lone K atom on a substrate-free pristine 1T-PtSe2 single layer | RPBE on r²SCAN+rVV10 geometries (remark: not checked against measurements; may not be converged) | through-plane migration barrier across the sheet from the landing site: 4.32 eV
single Sr atom on freestanding pristine monolayer InSe | rev-vdW-DF2 on r²SCAN+rVV10 geometries (remark: not checked against measurements; may not be converged; a trap on the path costs more to leave) | through-plane migration barrier across the sheet from the landing site: 1.03 eV
one Co atom on a freestanding ML h-BN membrane with a single N-site vacancy (V_N) | r²SCAN+rVV10 (remark: not checked against measurements; leaving the opening costs more) | energy barrier for penetration through the sheet from above, measured from the landing site: 3.16 eV | through-layer migration barrier for an atom landing on the lower face, relative to its landing site: 3.16 eV
single Pt atom on suspended monolayer h-BN with a B monovacancy, 4% biaxial tension applied | HSE06+rVV10 on r²SCAN+rVV10 geometries (remark: not checked against measurements; leaving the opening costs more) | through-plane migration barrier across the sheet from the landing site: 0.73 eV
Ni adatom on free-standing 1L 1H-WS2 with one V_W point defect | r²SCAN+rVV10 (remark: not checked against measurements; leaving the opening costs more) | through-plane migration barrier across the sheet from the landing site: 0.09 eV
lone titanium adatom on suspended monolayer 1H-WS2 with one oxygen dopant replacing an S atom of the upper face | HSE06+rVV10 on r²SCAN+rVV10 geometries (remark: not checked against measurements; assumes that the spin changes freely) | energy barrier for penetration through the sheet from above, measured from the landing site: 3.29 eV | through-layer migration barrier for an atom landing on the lower face, relative to its landing site: 2.23 eV
Na adatom on a free-standing GaSe monolayer containing a single top-layer Se vacancy | HSE06+rVV10 on r²SCAN+rVV10 geometries (remark: not checked against measurements) | energy barrier for penetration through the sheet from above, measured from the landing site: 2.99 eV | through-layer migration barrier for an atom landing on the lower face, relative to its landing site: 3.06 eV
one Mn atom on suspended single-layer 1T-SnS2 with a closest-spaced pair of V_S, one per face | rev-vdW-DF2 on r²SCAN+rVV10 geometries (remark: not checked against measurements) | through-plane migration barrier across the sheet from the landing site: 1.61 eV
Cr adatom on free-standing single-layer 1H-MoS2 with a 21.8° tilt boundary of 5- and 7-fold rings containing S-S bonds | r²SCAN+rVV10 (remark: not checked against measurements; a trap on the path costs more to leave; assumes that the spin changes freely; leaving the opening costs more) | through-plane migration barrier across the sheet from the landing site: 0.21 eV
single Cd atom on freestanding 1H-WS2 monolayer with one S vacancy in the top S layer | r²SCAN+rVV10 (remark: not checked against measurements; assumes that the spin changes freely) | energy barrier for penetration through the sheet from above, measured from the landing site: 6.84 eV | through-layer migration barrier for an atom landing on the lower face, relative to its landing site: 6.73 eV
lone In atom on a substrate-free pristine 1T-TiS2 single layer | RPBE on r²SCAN+rVV10 geometries (remark: not checked against measurements; assumes that the spin changes freely) | through-plane migration barrier across the sheet from the landing site: 4.47 eV
single Ta atom on freestanding pristine monolayer GaSe | rev-vdW-DF2 on r²SCAN+rVV10 geometries (remark: not checked against measurements; a trap on the path costs more to leave; the highest hop lies on one face, not in the crossing) | through-plane migration barrier across the sheet from the landing site: 0.13 eV